At the MACE-MPA-0 (machine-learned potential) level, the (110) surface of CdSnHg2Se4 (Pmn21) (11.4 Å film) shows a γ_surf of 0.05 J/m2.